Computed values

According to DFT (r2SCAN), Pd₄Ag₃Hg(211) surface (#47) has a surface formation energy of 1.1 J/m2.

At the isotropic Eliashberg theory in r²SCAN level, Au₂In₃ (#194) shows a T_c (isotropic Migdal–Eliashberg) of 0.5 K.

According to DFT (r2SCAN), Pd₃Cu₃Sn₂ (#187) has a D_calc of 10.23 g cm⁻³, an energy relative to the most stable decomposition products of 81 meV per atom, a cohesive energy of 4.06 eV per atom and a density of states at the Fermi level of 0.35 per eV per atom.

According to r²SCAN+rVV10, Na7SBr2 (P4/mmm) has a photon-energy span of the optically clear window above the lowest-lying plasmon mode of 2.77 eV, a hyperbolic bandwidth of 0.29 eV, a chroma C* of 50, a lightness in CIE L*a*b* colour space of 81, a color coordinate a* of 2 and a b* of 50.

According to HSE06+D3, Na₄CaBi₂ (#11) has a calculated E_gap of 0.7 eV.

According to r²SCAN+rVV10, Ge₂Te₃(001) surface (#5) has an ionization potential of 5.3 eV.

According to r²SCAN+DMFT at 600 K with J = 0.2 eV and a fixed double counting, CrPd₂ (#71) (j: 0.2, double counting: fixed, bands: r2scan, kelvin: 600) has a relative change in ρ at one-tenth of the assumed scattering rate of 83 %.

According to DFT (r2SCAN), RbAuAl₂Te₄ (#15) has a V/N of 37 Å3/atom.

At the r²SCAN+rVV10 level, K₅InSe₄ (#14) shows a calculated E_gap of 2.1 eV.

According to DFT (r2SCAN), Li₂ScMgSnSb (#160) (remark: without scattering by electrons) has a κ_ph,a (300 K, r2SCAN BTE) of 1.72 W/m·K, a κ_ph(300 K) parallel to b from the Peierls–Boltzmann equation at the r²SCAN level of 1.72 W/m·K, a κ_L along c at 300 K (r2SCAN-BTE) of 1.84 W/m·K, an average LTC at 300 K excluding isotope scattering, from r2SCAN Boltzmann transport calculations of 1.77 W/m·K and a lattice thermal conductivity along the most conductive direction at 300 K (BTE, r2SCAN) of 1.84 W/m·K.

At the DFT (r2SCAN) level, Ti₂Cu₂B₃ (#63) shows a compression modulus of 206 GPa.

At the DFT (r2SCAN) level, GaVO₄ (#14) (remark: without LO-TO splitting) shows a highest Γ-point phonon frequency of 1048 cm^-1.